Calculated properties

| formula | space group | theory | E_f [eV atom⁻¹] |
|---|---|---|---|
| magnesium thiogallate | C2/c, #15 | HSE06 | -1.04 |